optPBE-vdW predicts that monoclinic CaTlInBrCl₃ [Cm, no. 8] has a hole mass (harmonic mean over directions) of 1.729 m_e and an energy of mixing from CaTlInBr4 and CaTlInCl4 in the Cm structure of 8.169 meV/atom.
vdW-DF3-opt1 predicts that KY2NbO6 [C2/m] has a calculated band gap of 3.7 eV.
hybrid DFT (HSE06) predicts that Si4GeSn3 [Cmm2] (+3% biaxial strain in the (001) plane) has an energy relative to the unstrained cell of 16.60 meV/atom and a mean in-plane stress, positive in tension of 3.368 GPa.
hybrid DFT (HSE06) predicts that A15 V₃Au [Pm3̄n, no. 223] (-1.2% biaxial strain in the (001) plane) (remark: without LO-TO splitting) has a top optical phonon of 289 cm⁻¹.
BEEF-vdW predicts that monoclinic Hf₄AsPTe₄ [C2/m, no. 12] has a density of states within about 0.4 eV of the Fermi level of 0.341 states/eV per atom and an energy of mixing from Hf2PTe2 and Hf2AsTe2 in the R-3m structure of 0.849 meV/atom.
PET-MAD-S 1.6 (machine-learned potential) gives orthorhombic HfZr₂Rh₆Ga₃ [Immm, no. 71] a transverse speed of sound in a polycrystal of 2.467 km/s and an elastic Debye temperature of 330.4 K.
hybrid DFT (HSE06) predicts that tetragonal BNbO₄ [I4̄, no. 82] (on the lattice of BVO4) has a mean distance to the nearest neighbour of 1.515 Å and a mean distance from the Nb site to its 4 nearest neighbours of 1.824 Å.
DFT (r2SCAN) predicts that orthorhombic Sc₃InYN₅ [Imm2, no. 44] has a hole mass (harmonic mean over directions) of 0.463 m_e.
DFT (PBEsol) predicts that Zn3S2Se [P3m1] (-1.5% biaxial strain in the (0001) plane) has a strain normal to the (0001) plane of 0.997 %.
HISS gives monoclinic Ag₂SCl₆ [C2/m, no. 12] a calculated band gap of 3.2 eV.
DFT (r2SCAN) gives orthorhombic Zr₂CrIr [Cmmm, no. 65] a density of states within about 0.4 eV of the Fermi level of 0.632 states/eV per atom, a spin polarisation near the Fermi level of -49.74 %, a highest zone-centre vibration of the computed cell of 224.9 cm⁻¹ and a largest spin moment on one atom of 1.939 μB.
SevenNet-0 (machine-learned potential) predicts that tetragonal BaSrCa₂Sb₂O [I4mm, no. 107] has a bulk modulus of 36 GPa.
PET-OMAD-S (machine-learned potential) predicts that TiMoGe [P4/nmm] has a volume of 15 Å³ per atom.
DFT (r2SCAN) predicts that La4PAsSb2 [P2/m] (-1% uniaxial strain along [001]) has a longest distance from As to its first shell of neighbours of 3.113 Å and a mean transverse strain of 0.294 %.
HISS predicts that rhombohedral SrSi₂ [R3̄m, no. 166] (remark: doubtful: it includes the strain energy of another functional's geometry) has an energy relative to the I41/amd structure of -46.78 meV/atom.
hybrid DFT (HSE06) predicts that rhombohedral CdHg₃ZnS₅ [R3m, no. 160] (at 0.5 GPa) has a calculated smallest direct gap of 0.933 eV.
HSEsol gives trigonal MgCdHg₄Te₆ [P3m1, no. 156] a calculated band gap of 0.3 eV.
DFT (PBEsol) predicts that rhombohedral Ba₃Sb₂O₈ [R3̄m, no. 166] (+2.4% biaxial strain in the (0001) plane) has an energy relative to the unstrained cell of 5.764 meV/atom and a mean in-plane stress, positive in tension of 2.154 GPa.
PET-OMAD-S (machine-learned potential) gives Ba2Cu2STeSe [Cm] an energy of formation of -1.2 eV per atom.
PET-OMAD-S (machine-learned potential) predicts that tetragonal NaYW₂O₈ [I4̄, no. 82] has a bulk modulus of 82 GPa.
DFT (r2SCAN) gives SrRu2S4O2 [C2] (-1% biaxial strain in the (001) plane) a lattice constant a of 5.782 Å, a lattice constant b of 10.09 Å, a lattice constant c of 5.816 Å, a density of 4.421 g/cm³, a mean distance to the nearest neighbour of 2.155 Å and a shortest distance from Sr to its first shell of neighbours of 2.487 Å.
PET-OMAD-S (machine-learned potential) predicts that monoclinic ordered KTe₀.₅S₁.₅ [Cc, no. 9] has a bulk modulus of 15 GPa.
SCAN gives cubic GaY₂Ag [Fm3̄m, no. 225] a density of states within about 0.2 eV of the Fermi level of 0.600 states/eV per atom and a mean Fermi velocity of 3.703 10⁵ m/s.
DFT (PBEsol) predicts that orthorhombic Ag₂CuAl₃ [Cmmm, no. 65] has a volume of 15 Å³ per atom.